Calculated properties

Within DFT-r2SCAN, interstitial O at the coincidence interface of Pnma NiSi(010) with Ta-terminated WC-type TaN(0001) (1 solute per 1.42 nm², 5:19 surface unit cell match, twist angle 7.4°, TaN strain 3.5% and -3%) (remark: not checked against measurements; an idealized interface, with no sites tried inside the TaN; the host has moments that may be an artifact; the conductor would break within itself first) is found to have a free-surface segregation energy from its most stable form, which pushes one Ni off its site into an interstice, in bulk NiSi (negative if bound) (solute on the NiSi fracture surface) of -3.99 eV.